First-principles data

NbAl3 (I4/mmm, #139), Va_Al, site of multiplicity 2 and symmetry 4/mmm, D022 structure
functional: RPBE + dilute-defect thermodynamics with r²SCAN vibrations
remark: the same calculation in r2SCAN missed its lab check on diffusion in compounds
log10 of the equilibrium concentration per lattice site at 400 °C (stoichiometric crystal): -12.8
log10 of the equilibrium concentration per lattice site at 400 °C (0.2 at.% excess Al): -15.8
log10 of the equilibrium concentration per lattice site at 400 °C (0.2 at.% excess Nb): -10.6

RhSi (P213, #198), Va_Si
functional: r²SCAN + dilute-defect thermodynamics with r²SCAN vibrations
remark: this method missed its lab check on diffusion in compounds
log10 of the equilibrium concentration per lattice site at 400 °C (stoichiometric crystal): -7.9
log10 of the equilibrium concentration per lattice site at 400 °C (0.2 at.% excess Rh): -2.5
log10 of the equilibrium concentration per lattice site at 400 °C (0.2 at.% excess Si): -13.3

NiAl3 (Pnma, #62), Ni_Al, site of multiplicity 4 and symmetry .m.
functional: r²SCAN + dilute-defect thermodynamics with r²SCAN vibrations
remark: not checked against measurements
log10 of the equilibrium concentration per lattice site at 400 °C (stoichiometric crystal): -11.1
log10 of the equilibrium concentration per lattice site at 400 °C (0.2 at.% excess Al): -17.9
log10 of the equilibrium concentration per lattice site at 400 °C (0.2 at.% excess Ni): -5.9

AlNi (Pm-3m, #221), Ni_i, Ni-Ni dumbbell on Ni's site, oriented about ⟨101⟩
functional: PBEsol + dilute-defect thermodynamics with r²SCAN vibrations
remark: not checked against measurements
log10 of the equilibrium concentration per lattice site at 400 °C (stoichiometric crystal): -25.5
log10 of the equilibrium concentration per lattice site at 400 °C (0.2 at.% excess Al): -28.4
log10 of the equilibrium concentration per lattice site at 400 °C (0.2 at.% excess Ni): -24.0

Al3Zr4 (P6/mmm, #191), Al_i, Al-Zr dumbbell on Zr's site, oriented about ⟨120⟩
functional: RPBE + dilute-defect thermodynamics with r²SCAN vibrations
remark: not checked against measurements
log10 of the equilibrium concentration per lattice site at 400 °C (stoichiometric crystal): -26.7
log10 of the equilibrium concentration per lattice site at 400 °C (0.2 at.% excess Al): -22.8
log10 of the equilibrium concentration per lattice site at 400 °C (0.2 at.% excess Zr): -30.7

ScAl3 (Pm-3m, #221), Al_i, Al-Al dumbbell on Al's site, oriented about ⟨100⟩
functional: PBEsol + dilute-defect thermodynamics with r²SCAN vibrations
remark: not checked against measurements
log10 of the equilibrium concentration per lattice site at 400 °C (stoichiometric crystal): -20.6
log10 of the equilibrium concentration per lattice site at 400 °C (0.2 at.% excess Al): -18.3
log10 of the equilibrium concentration per lattice site at 400 °C (0.2 at.% excess Sc): -22.7

Ni3Si (Pm-3m, #221), Ni_Si
functional: r²SCAN + dilute-defect thermodynamics with r²SCAN vibrations
remark: not checked against measurements; uses lower magnetic states in which it wasn't relaxed
log10 of the equilibrium concentration per lattice site at 400 °C (stoichiometric crystal): -7.0
log10 of the equilibrium concentration per lattice site at 400 °C (0.2 at.% excess Ni): -2.7
log10 of the equilibrium concentration per lattice site at 400 °C (0.2 at.% excess Si): -11.3

AlSc (Pm-3m, #221), Al_i, Al-Al dumbbell on Al's site, oriented about ⟨1-10⟩
functional: r²SCAN + dilute-defect thermodynamics with r²SCAN vibrations
remark: not checked against measurements
log10 of the equilibrium concentration per lattice site at 400 °C (stoichiometric crystal): -21.5
log10 of the equilibrium concentration per lattice site at 400 °C (0.2 at.% excess Al): -19.6
log10 of the equilibrium concentration per lattice site at 400 °C (0.2 at.% excess Sc): -23.2

Ti5Si3 (P63/mcm, #193), Ti_i, in an open site, not as a dumbbell, lowest such form found
functional: PBEsol + dilute-defect thermodynamics with r²SCAN vibrations
remark: not checked against measurements
log10 of the equilibrium concentration per lattice site at 400 °C (stoichiometric crystal): -19.0
log10 of the equilibrium concentration per lattice site at 400 °C (0.2 at.% excess Si): -23.8
log10 of the equilibrium concentration per lattice site at 400 °C (0.2 at.% excess Ti): -16.0

ScAl2 (Fd-3m, #227), Al_i, Al-Al dumbbell on Al's site, oriented about ⟨01-1⟩
functional: RPBE + dilute-defect thermodynamics with r²SCAN vibrations
remark: not checked against measurements
log10 of the equilibrium concentration per lattice site at 400 °C (stoichiometric crystal): -24.4
log10 of the equilibrium concentration per lattice site at 400 °C (0.2 at.% excess Al): -22.2
log10 of the equilibrium concentration per lattice site at 400 °C (0.2 at.% excess Sc): -26.6

Pt2Al3 (P-3m1), Pt on Al's site, site of multiplicity 2 and symmetry 3m.
functional: r²SCAN + dilute-defect thermodynamics with r²SCAN vibrations
remark: not checked against measurements
log10 of the equilibrium concentration per lattice site at 400 °C (stoichiometric crystal): -19.1
log10 of the equilibrium concentration per lattice site at 400 °C (0.2 at.% excess Al): -29.8
log10 of the equilibrium concentration per lattice site at 400 °C (0.2 at.% excess Pt): -5.3

TiAl3 (I4/mmm, #139), Va_Al, site of multiplicity 4 and symmetry -4m2, D022 structure
functional: r²SCAN + dilute-defect thermodynamics with r²SCAN vibrations
remark: this method missed its lab check on diffusion in compounds; uses lower magnetic states in which it wasn't relaxed
log10 of the equilibrium concentration per lattice site at 400 °C (stoichiometric crystal): -19.0
log10 of the equilibrium concentration per lattice site at 400 °C (0.2 at.% excess Al): -20.8
log10 of the equilibrium concentration per lattice site at 400 °C (0.2 at.% excess Ti): -17.3

Hf2Si (I4/mcm), interstitial Hf, in an open site, not as a dumbbell, lowest such form found
functional: PBEsol + dilute-defect thermodynamics with r²SCAN vibrations
remark: not checked against measurements
log10 of the equilibrium concentration per lattice site at 400 °C (stoichiometric crystal): -49.2
log10 of the equilibrium concentration per lattice site at 400 °C (0.2 at.% excess Hf): -42.3
log10 of the equilibrium concentration per lattice site at 400 °C (0.2 at.% excess Si): -54.5

Al2Au (Fm-3m, #225), Va_Au
functional: PBEsol + dilute-defect thermodynamics with r²SCAN vibrations
remark: the same calculation in r2SCAN missed its lab check on diffusion in compounds
log10 of the equilibrium concentration per lattice site at 400 °C (stoichiometric crystal): -12.4
log10 of the equilibrium concentration per lattice site at 400 °C (0.2 at.% excess Al): -7.9
log10 of the equilibrium concentration per lattice site at 400 °C (0.2 at.% excess Au): -17.0

TiAl2 (Cmmm, #65), Va_Al, site of multiplicity 4 and symmetry m2m, with the a axis shorter than b
functional: PBEsol + dilute-defect thermodynamics with r²SCAN vibrations
remark: the same calculation in r2SCAN missed its lab check on diffusion in compounds
log10 of the equilibrium concentration per lattice site at 400 °C (stoichiometric crystal): -17.0
log10 of the equilibrium concentration per lattice site at 400 °C (0.2 at.% excess Al): -18.8
log10 of the equilibrium concentration per lattice site at 400 °C (0.2 at.% excess Ti): -15.2

AlZr3 (Pm-3m, #221), Zr_Al
functional: RPBE + dilute-defect thermodynamics with r²SCAN vibrations
remark: not checked against measurements
log10 of the equilibrium concentration per lattice site at 400 °C (stoichiometric crystal): -5.2
log10 of the equilibrium concentration per lattice site at 400 °C (0.2 at.% excess Al): -7.6
log10 of the equilibrium concentration per lattice site at 400 °C (0.2 at.% excess Zr): -2.7

TiSi2 (Fddd, #70), Va_Si, with a the shortest axis and c the longest
functional: r²SCAN + dilute-defect thermodynamics with r²SCAN vibrations
remark: this method missed its lab check on diffusion in compounds
log10 of the equilibrium concentration per lattice site at 400 °C (stoichiometric crystal): -16.8
log10 of the equilibrium concentration per lattice site at 400 °C (0.2 at.% excess Si): -22.8
log10 of the equilibrium concentration per lattice site at 400 °C (0.2 at.% excess Ti): -12.3

W5Si3 (I4/mcm, #140), Va_W, site of multiplicity 4 and symmetry -42m
functional: r²SCAN + dilute-defect thermodynamics with r²SCAN vibrations
remark: this method missed its lab check on diffusion in compounds
log10 of the equilibrium concentration per lattice site at 400 °C (stoichiometric crystal): -4.6
log10 of the equilibrium concentration per lattice site at 400 °C (0.2 at.% excess Si): -2.3
log10 of the equilibrium concentration per lattice site at 400 °C (0.2 at.% excess W): -5.5

Al3Cu2 (P-3m1, #164), Va_Al, site of multiplicity 1 and symmetry -3m.
functional: r²SCAN + dilute-defect thermodynamics with r²SCAN vibrations
remark: this method missed its lab check on diffusion in compounds
log10 of the equilibrium concentration per lattice site at 400 °C (stoichiometric crystal): -4.8
log10 of the equilibrium concentration per lattice site at 400 °C (0.2 at.% excess Al): -4.9
log10 of the equilibrium concentration per lattice site at 400 °C (0.2 at.% excess Cu): -4.7

Ta2Si (I4/mcm, #140), Ta_Si
functional: r²SCAN + dilute-defect thermodynamics with r²SCAN vibrations
remark: not checked against measurements
log10 of the equilibrium concentration per lattice site at 400 °C (stoichiometric crystal): -25.0
log10 of the equilibrium concentration per lattice site at 400 °C (0.2 at.% excess Si): -41.3
log10 of the equilibrium concentration per lattice site at 400 °C (0.2 at.% excess Ta): -2.7

Ir (Fm-3m, #225), Ir_i, Ir-Ir dumbbell on Ir's site, oriented about ⟨100⟩
functional: r²SCAN + dilute-defect thermodynamics with r²SCAN vibrations
remark: not checked against measurements
log10 of the equilibrium concentration per lattice site at 400 °C: -56.6

CaAl4 (I4/mmm, #139), Ca_Al, site of multiplicity 4 and symmetry 4mm
functional: RPBE + dilute-defect thermodynamics with r²SCAN vibrations
remark: not checked against measurements
log10 of the equilibrium concentration per lattice site at 400 °C (stoichiometric crystal): -21.0
log10 of the equilibrium concentration per lattice site at 400 °C (0.2 at.% excess Al): -23.9
log10 of the equilibrium concentration per lattice site at 400 °C (0.2 at.% excess Ca): -7.9

Al6Re (Cmcm), Al vacancy, site of multiplicity 8 and symmetry ..m
functional: r²SCAN + dilute-defect thermodynamics with r²SCAN vibrations
remark: this method missed its lab check on diffusion in compounds
log10 of the equilibrium concentration per lattice site at 400 °C (stoichiometric crystal): -17.3
log10 of the equilibrium concentration per lattice site at 400 °C (0.2 at.% excess Al): -18.5
log10 of the equilibrium concentration per lattice site at 400 °C (0.2 at.% excess Re): -15.9

MoAl5 (R-3c, #167), Al_i, Al-Al dumbbell on Al's site, lowest such form found
functional: PBEsol + dilute-defect thermodynamics with r²SCAN vibrations
remark: not checked against measurements
log10 of the equilibrium concentration per lattice site at 400 °C (stoichiometric crystal): -30.4
log10 of the equilibrium concentration per lattice site at 400 °C (0.2 at.% excess Al): -29.7
log10 of the equilibrium concentration per lattice site at 400 °C (0.2 at.% excess Mo): -32.4